Formula  Symmetry  Method  Result
CaInP  P3m1, No. 156  DFT-HSE06  calculated direct band gap 1.534 eV
Ti2CGe MAX phase  P63/mmc  HSE03  volume 13 Å3/atom
Pb₄S₂SeTe  I-42m, No. 121  DFT-HSE06  calculated bandgap 0.8 eV
TaW₃Mo₄  Pmmm, No. 47  SCAN+rVV10  near-Fermi-level density of states (DOS, window half-width ≈ 0.2 eV) 0.492 states/eV per atom